With r2SCAN, we obtain for Au2 Gd1 Zn3 (P6/mmm) a Gd magnetic moment of 7.13 μB.